InZr₇N₈ [Fm3̄m, No. 225]
functional: r2SCAN meta-GGA
net moment: 0.00 μB/atom